## dangling bond on a silicon atom with two Si and one O nearest neighbors, in the vicinity of the SiO2/Si(001) interface, 1.2 Å into the Si from interface 1, total charge 0, reaction: Si-H + HF → Si-F + H2
HISS + transition-state theory with a kT/h prefactor results
remark: one path at one site in one model; not checked against measurements
log10 of the zero-point-corrected reverse rate per second (at 125 °C): -19.0
log10 of the zero-point-corrected reverse rate per second (at 400 °C): -5.7

## low-density amorphous InGaZnO4 (4.75 g/cm³), O atom (bonded to 1 In and 2 Ga; 3.77 Å from the defect) at interstitial H (charge +1; as a hydroxyl; nearest metals Zn at 2.4 Å, In at 2.5 Å, Zn at 2.6 Å, Ga at 3.3 Å and Ga at 3.7 Å)
HSE06 on r²SCAN geometries results
remark: such values missed their lab check; a learned potential made the glass
quadrupole coupling C_Q of ¹⁷O: 6.11 MHz

## H adatom on Ir(111) precovered with 15.5 Zn atoms per nm², supercell area of 1.03 nm²
optB88-vdW//rev-vdW-DF2 results
remark: the same calculation in rev-vdW-DF2 missed its lab check on clean surfaces
formation energy (against H2(g)): 0.44 eV
change in adsorption energy from the clean surface (positive if weaker): 0.91 eV

## Al2O3 on Al0.25Ga0.75N(0001), N atom (bonded to 1 H at 1.02 Å, 1 Al at 1.91 Å and 2 Ga at 1.96 to 1.97 Å; 1.1 Å into the Al0.25Ga0.75N from the interface at the N face (000-1) of Al0.25Ga0.75N) in a stack
r²SCAN ΔSCF on HSE06 geometries results
remark: atoms' shifts narrowly missed their lab check; one small model of the interface; the glass has partly ordered
core-level N 1s binding-energy shift (relative to the mean line inside the Al0.25Ga0.75N): 0.89 eV

## wurtzite GaN with Ca on 16.7% of the cation sites and Hf on 16.7% of the cation sites, stress-free, one quasi-random Ga32Ca8Hf8N48 cell
r2SCAN results
remark: not checked against measurements
longitudinal sound speed along c at open circuit: 6.14 km/s

## reaction Ru(hfac)2(CO)2* + H* → Ru(hfac)(CO)2* + Hhfac* on Ru(0001), Hhfac: hexafluoroacetylacetone (enol), hfac: hexafluoroacetylacetonate
harmonic transition-state theory on RPBE//rev-vdW-DF2 results
remark: only an estimate, as no saddle converged
log10 of the forward rate constant in s⁻¹ (200 °C, per site at unit coverages): 3.8
log10 of the forward rate constant in s⁻¹ (300 °C, per site at unit coverages): 5.9
log10 of the forward rate constant in s⁻¹ (400 °C, per site at unit coverages): 7.4
log10 of the backward rate constant in s⁻¹ (300 °C, per site at unit coverages): -3.6

## the reaction Al(CH3CH(CH2)CH3)Cl* → AlCl* + CH3CH(CH2)CH3* on Al/Ir-terminated IrAl(110)
r²SCAN+rVV10//rev-vdW-DF2 results
remark: the same calculation in rev-vdW-DF2 missed its lab check
activation barrier from the adsorbed reactant: 0.42 eV

## the reaction cyclo[CH2CH2CH2CH2CHCH]* → cyclo[CH2CH2CH2CHCHCH]* + H* on Si-terminated C49-TiSi2(021) (axes a < c < b)
harmonic transition-state theory on r²SCAN+rVV10//rev-vdW-DF2 results
remark: the same calculation in rev-vdW-DF2 missed its lab check on barriers; the surface itself rearranges
log10 of the backward rate constant in s⁻¹ (300 °C, per site at unit coverages): 5.0

## gaseous C2H2, 10 Pa partial pressure, N2 buffer gas at 100 Pa
unimolecular rate theory on r²SCAN-D4//PBE0-D3(BJ) results
remark: the same calculation in ωB97M-V missed its lab check on main-group rates; faster routes may be missing
log10 of an upper bound on the total one-step unimolecular decomposition rate in s⁻¹ (100 °C): -62.4
log10 of an upper bound on the total one-step unimolecular decomposition rate in s⁻¹ (200 °C): -46.5
log10 of an upper bound on the total one-step unimolecular decomposition rate in s⁻¹ (300 °C): -36.2
log10 of an upper bound on the total one-step unimolecular decomposition rate in s⁻¹ (400 °C): -29.0

## bare Co(0001) surface, ordered monolayer of the thiol C11H24S (R-SH → RS* + ½ H2, R = undecyl), Γ = 3.81 molecules nm⁻², 1/cell
rev-vdW-DF2 results
remark: this kind of calculation missed its lab check; such tilts were far too large
tilt of the tails from the surface normal: 49 degrees

## single Cs atom on freestanding pristine monolayer NbS2 in the 1H phase, at the site where it adsorbs
rev-vdW-DF2 results
remark: the same calculation in r2SCAN+rVV10 missed its lab check
distance from the sheet's mid-plane: 4.27 Å

## otherwise H-covered Si(110), band of the bend of SiH bonded to three Si (mixed with the bend of H bonded to Ge and Si; 2 modes per cell) at the reacting site after the step GeH3* → GeH* + H2(g) (at two bonded surface atoms (Si-GeH3 and Si-H)), 1.3 nm² cell
rev-vdW-DF2 results
remark: the product may have lower forms
harmonic wavenumber (intensity-weighted mean): 602 cm-1

## Zn2SiO4 with an amorphous structure, reaction Si-O + HF → Si-F + H-O of one molecule with one Si-O bond, at one 1.65 Å bond picked as typical, with the attacked Si bonded to 4 O, and the leaving O to 1 Si and 2 Zn at angles of 117° and 134° to the bond, with the molecule beside it, before it reacts
r²SCAN+rVV10 results
remark: a learned potential made the glass
distance from the attacked Si to the leaving O: 1.65 Å
distance from the attacked Si to the molecule's F: 5.15 Å
distance from the molecule's F to the transferred H: 1.05 Å
distance from the leaving O to the transferred H: 3.69 Å

## an isolated pair of neutral Mg atoms, lowest electronic state found, relative to the separate atoms
scalar-relativistic CCSD(T) results
remark: not checked against measurements
interaction energy (1.4 Å apart): 12.57 eV
interaction energy (1.5 Å apart): 10.07 eV
interaction energy (1.6 Å apart): 8.145 eV
interaction energy (1.8 Å apart): 5.388 eV
interaction energy (2 Å apart): 3.360 eV
interaction energy (2.2 Å apart): 1.990 eV

## amorphous 1:1:2 indium-gallium-zinc oxide, O atom (bonded to 1 Ga and 3 Zn at 1.93 to 2.03 Å), defect-free, melt-quenched sample 3
HSE06 on r²SCAN geometries results
remark: such values missed their lab check; a learned potential made the glass; the sign means little, as η is near 1
quadrupole coupling C_Q of ¹⁷O: -0.98 MHz

## otherwise hydrogen-covered Si0.75Ge0.25(001)-(2×1) surface, reaction SiH2Cl2(g) → SiH2Cl* + Cl* (dissociative adsorption) at the two atoms of one dimer (bare Si and bare Si), 2.41 nm² supercell
transition-state theory on HSE06-D3(BJ)//r²SCAN+rVV10 with a ωB97M-V cluster correction results
remark: r2SCAN+rVV10 missed its lab check on barriers; one random arrangement of the alloy
log10 of the rate constant of crossing the barrier in s⁻¹ (from the adsorbed state, 800 °C): 11.3
log10 of the rate constant of crossing the barrier in s⁻¹ (from the adsorbed state, 1000 °C): 11.4